First-principles data

* osmium–mercury neutral-atom pair in isolation, lowest electronic state found: scalar-relativistic r²SCAN energy difference ΔE between the second-lowest and lowest electronic configurations found at a separation of 2 Å 0.07 eV, energy difference ΔE between the second-lowest and lowest electronic configurations found at a separation of 2.2 Å 0.01 eV, energy difference ΔE between the second-lowest and lowest electronic configurations found at a separation of 2.4 Å 0.02 eV, energy difference ΔE between the second-lowest and lowest electronic configurations found at a separation of 2.6 Å 0.05 eV